Q: What does PBEsol give for SrGeF (R3̄m) ([11̄00]–[112̄0] shear strain: +6.75%)?
A: The electron effective mass is 0.07 m₀.

Q: What does r²SCAN give for magnesium tantalate (P4₂/mnm) (-4.5% equibiaxial strain in (001)) (remark: doubtful)?
A: The electron effective mass is 1.35 m₀.

Task: estimate the AM05+U result for Cd5BeS3Te3 (Cm).
Answer: electron effective mass 0.11 m₀

Q: What does optB88-vdW give for In₂GaAl₂N₅ (I4̄m2)?
A: The electron effective mass is 0.15 m₀.

Task: estimate the PBEsol+D3(BJ) result for ZnGaF₅ (Immm).
Answer: electron effective mass 0.42 m₀

Q: What does HISS give for CuV2O6 (P-1) (+2% uniaxial strain along [001], other dimensions held)?
A: The electron effective mass is 2.22 m₀.

Q: What does r²SCAN give for In₄AlPAs₄ (Cm)?
A: The electron effective mass is 0.05 m₀.

Q: What does TPSS give for SrPbW₂O₈ (I4̄) (lattice fixed to that of BaSrW₂O₈)?
A: The electron effective mass is 1.36 m₀.